First-principles data

PBEsol predicts that SnC (P63mc) (uniaxial strain ε = -1.6% along [1-100]) has an average lateral strain of 0.354 %.
PBE predicts that CdZn4Se5 (I-4m2) (uniaxial strain ε = +1.6% along [110]) has an average lateral strain of -0.584 %.
r²SCAN predicts that W3Mo5N8 (P-6m2) (uniaxial strain ε = +0.75% along [0001]) has an average lateral strain of -0.181 %.
PBE gives Ca4ZnO5 (I4/mmm) (uniaxial strain ε = -0.8% along [001]) an average lateral strain of 0.210 %.
PBEsol predicts that wurtzite GaAs (P63mc) (uniaxial strain ε = +2.4% along [0001]) has an average lateral strain of -0.361 %.
PBE gives MnPdCo2 (P4mm) (uniaxial strain ε = -0.75% along [001]) an average lateral strain of 0.364 %.
PBE gives SmLa (R-3m) (uniaxial strain ε = +0.75% along [1-100]) an average lateral strain of -0.111 %.
r²SCAN gives Sn2PbSi (R3m) (-1% uniaxial strain along [0001]) an average lateral strain of 0.206 %.
rev-vdW-DF2 gives Sc2Ge2Te5 (P-3m1) (uniaxial strain ε = -2.4% along [0001]) an average lateral strain of 0.563 %.
PBEsol predicts that Bi-I (uniaxial strain ε = -3% along [1-100]) has an average lateral strain of 1.142 %.
PBE predicts that Hf2Zr3CN4 (I4mm) (+2% uniaxial strain along [110]) has an average lateral strain of -0.344 %.
rVV10 predicts that Hf3TaSe7Te (P3m1) (uniaxial strain ε = +1.5% along [0001]) has an average lateral strain of -0.152 %.
PBEsol gives YAlO3 (R-3c) (-2.4% uniaxial strain along [0001]) an average lateral strain of 0.441 %.
r²SCAN gives NaLaHfSnO6 (I-4) (uniaxial strain ε = -0.8% along [110]) an average lateral strain of 0.175 %.
PBE predicts that CuGaPCl (R3m) (uniaxial strain ε = +3% along [0001]) has an average lateral strain of -0.501 %.
PBE predicts that Pb2SnTiO6 (P4mm) (-1.2% uniaxial strain along [110]) has an average lateral strain of 0.779 %.
r²SCAN+D3(BJ) predicts that TaMo3S8 (P-6m2) (uniaxial strain ε = +4.5% along [0001]) has an average lateral strain of -0.087 %.
PBEsol gives Sn2GePb (P3m1) (uniaxial strain ε = -1% along [0001]) an average lateral strain of 0.268 %.
PBE predicts that SmB5P (P4mm) (+2.4% uniaxial strain along [001]) has an average lateral strain of -0.391 %.
PBE+D3(BJ) gives NbWS3Se (P3m1) (uniaxial strain ε = +2% along [11-20]) an average lateral strain of -0.376 %.
rev-vdW-DF2 predicts that Ge2As2Te5 (P-3m1) (uniaxial strain ε = +1% along [11-20]) has an average lateral strain of -0.316 %.
PBE predicts that BaMnSb2 (I4/mmm) (uniaxial strain ε = -1.5% along [110]) has an average lateral strain of 0.392 %.
PBE predicts that ScGaZnO4 (R3m) (uniaxial strain ε = -4.5% along [11-20]) has an average lateral strain of 1.451 %.
r²SCAN predicts that ThOs2Si2 (I4/mmm) (uniaxial strain ε = +1.5% along [001]) has an average lateral strain of -0.382 %.
PBE+D3(BJ) gives Pt4Se5Te3 (P3m1) (uniaxial strain ε = +3% along [1-100]) an average lateral strain of -1.087 %.
PBEsol gives YSc4N5 (R-3m) (uniaxial strain ε = -1% along [0001]) an average lateral strain of 0.201 %.
PBEsol gives TiCo2Al (P4/mmm) (uniaxial strain ε = -2.4% along [001]) an average lateral strain of 0.696 %.
PBEsol predicts that BaSrHf2O6 (P4/mmm) (+1% uniaxial strain along [001]) has an average lateral strain of -0.179 %.
PBEsol predicts that NbSiC2 (P3m1) (uniaxial strain ε = -1.5% along [1-100]) has an average lateral strain of 0.362 %.
LDA predicts that NiAs-type MoN (P63/mmc) (-2% uniaxial strain along [1-100]) has an average lateral strain of 0.506 %.
PBEsol predicts that ScAlO3 (R3m) (uniaxial strain ε = +1% along [11-20]) has an average lateral strain of -0.335 %.
PBEsol gives Ag2CuAl (P3m1) (uniaxial strain ε = +1.6% along [11-20]) an average lateral strain of -0.546 %.